First-principles data

| formula | symmetry | system | functional | remark | theoretical widest gap near the Fermi level [eV] | theoretical gap between filled and empty levels [eV] | net spin moment of the cell [μB] | largest spin moment on one atom [μB] |
|---|---|---|---|---|---|---|---|---|
| ordered Mg0.625Zn0.375O | F222 | neutral Va_Mg center (site 1 of 3), 32 atoms/cell | HISS | doubtful: a hybrid seldom loses a moment, so this one has probably kept a false state from its start | 4.088 | 0.000 | 0.000 | 0.344 |